## anatase-phase TiO2 in which 3 P and 1 Li replace Ti atoms in a cell of 16 formula units, stress-free P1 structure, lowest-energy arrangement identified, parent anatase axes, a ≤ b
PBEsol on r2SCAN+rVV10 geometries results
remark: not checked against measurements
mean Born effective charge of Li along a: 1.03 e
mean Born effective charge of Li along b: 1.28 e
mean Born effective charge of Li along c: 1.42 e
mean Born effective charge of O along a: -2.64 e
mean Born effective charge of O along b: -2.56 e
mean Born effective charge of O along c: -2.34 e